Simulation summary

Compound	Symmetry	Functional	Double refraction	Optical refractive index
AuBSe2	Pna21, #33	HSE06, of the electrons alone, at long wavelengths	0.332	2.915